hybrid DFT (HSE06) run on V2In3 (space group C2/m) finished: frequency of the lowest Γ-point optical mode (negative values denote imaginary frequencies) = 68.84 cm-1
DFT (r2SCAN) run on Zn3PI3 (space group Pm) finished: frequency of the lowest Γ-point optical mode (negative values denote imaginary frequencies) = 38.59 cm-1, mean high-frequency relative permittivity = 5.381, isotropically averaged refractive index n(λ → ∞) = 2.320
DFT (PBEsol) run on BaPdGa (space group P4/nmm) finished: lattice parameter along the a axis = 4.573 Å, c-axis length = 7.714 Å, volumetric mass density = 6.454 g/cc, ⟨d_NN⟩ = 2.805 Å
r²SCAN-L run on Zr6WPt (space group I4/mmm) finished: enthalpy of formation = -0.2 eV/atom
DFT (PBEsol) run on Sr2CoRuFe2Si4 (space group C222) finished: elastic Debye temperature θ_D = 443.7 K
PET-MAD-S 1.6 (machine-learned potential) run on La2AgIn3 (space group P3m1), at p = 3 GPa finished: frequency of the lowest Γ-point optical mode (negative values denote imaginary frequencies) = 78.32 cm-1
hybrid DFT (HSE06) run on K2NaRhH6 (space group P-3m1) finished: isotropic shear modulus μ (Hill approximation) = 9.82 GPa, Hill-averaged Young's modulus = 24.00 GPa, elastic stiffness coefficient c11 = 32.20 GPa, elastic stiffness coefficient c12 = 8.35 GPa, elastic stiffness coefficient c13 = -0.38 GPa, elastic stiffness coefficient c33 = 50.13 GPa
DFT (r2SCAN) run on MgHg5S2Te4 (space group P3m1) (remark: without LO-TO splitting) finished: highest optical phonon frequency at Γ = 271 cm-1
rSCAN run on K4GaBr5 (space group I4), +3% biaxial strain in (001), no Poisson relaxation finished: calculated energy gap = 4.0 eV
PET-MAD-S 1.6 (machine-learned potential) run on Ga2AlN2As (space group P3m1) finished: frequency of the lowest Γ-point optical mode (negative values denote imaginary frequencies) = 78.13 cm-1
DFT (PBEsol) run on W2AuPd3 (space group Pmm2) finished: elastic Debye temperature θ_D = 356.7 K
r²SCAN+rVV10 run on SnCd2ZnO4 (space group Imma) finished: electronic density of states near the Fermi level (within about 0.4 eV) = 0.041 states/eV per atom
PET-OMAD-S+D3(BJ) (machine-learned potential) run on MgZn4O5 (space group R3m) finished: frequency of the lowest Γ-point optical mode (negative values denote imaginary frequencies) = 53.59 cm-1, κ_l,avg (300 K) = 28.68 W/(m K), phonon thermal conductivity perpendicular to the c-axis at 300 K = 31.39 W/(m K), c-axis lattice thermal conductivity at 300 K = 23.27 W/(m K), average κ_L at 300 K (isotopically pure) = 31.15 W/(m K)
DFT (r2SCAN) run on KGeP (space group P63mc) finished: lattice parameter along the a axis = 3.749 Å, c-axis length = 12.38 Å, volumetric mass density = 3.144 g/cc, ⟨d_NN⟩ = 2.704 Å
hybrid DFT (HSE06) run on Na2HfSeO6 (space group R-3) finished: volumetric mass density = 6.109 g/cc, ⟨d_NN⟩ = 1.926 Å, lattice parameter along the a axis = 5.353 Å, c-axis length = 13.13 Å, avg. NN distance at the Se site (6 neighbors) = 1.777 Å
PET-OMat-S (machine-learned potential) run on Hf2VC (space group P63/mmc) finished: isotropic shear modulus μ (Hill approximation) = 64.02 GPa, Hill-averaged Young's modulus = 162.0 GPa, elastic stiffness coefficient c11 = 233.8 GPa, elastic stiffness coefficient c12 = 91.87 GPa, elastic stiffness coefficient c13 = 54.42 GPa, elastic stiffness coefficient c33 = 181.8 GPa
hybrid DFT (HSE06) run on Y2GaAl (space group Fm-3m) finished: enthalpy of formation = -0.6 eV/atom
optB86b-vdW run on TaTiN2 (space group Pmma), on the lattice of TaMoN2 finished: electronic density of states near the Fermi level (within about 0.2 eV) = 0.470 states/eV per atom
HSE06+D3 run on CNH6F (space group R3m), biaxial ε_∥ = +0.5%, (0001) plane finished: lattice parameter along the a axis = 4.390 Å, volumetric mass density = 1.149 g/cc, ⟨d_NN⟩ = 1.127 Å, d_min(F–first shell) = 1.600 Å, longest center-to-vertex distance in the F coordination polyhedron = 1.600 Å, lattice strain perpendicular to the (0001) planes = -0.521 %
DFT (LDA) run on HgPO2I (space group P21/m) finished: CBM effective mass = 0.83 mₑ
HISS run on VPd7 (space group I4/mmm) finished: frequency of the lowest Γ-point optical mode (negative values denote imaginary frequencies) = 88.75 cm-1
OFR2 run on ZrScAg8 (space group P4/m) finished: electronic density of states near the Fermi level (within about 0.2 eV) = 0.235 states/eV per atom
HSE06+D3 run on SrO4Cl2 (space group Ccce) finished: calculated energy gap = 4.4 eV
WC run on LiSrCuF6 (space group P312), +2.25% uniaxial strain along [1-100] finished: maximum spin magnetic moment on a single atom = 1.114 μ_B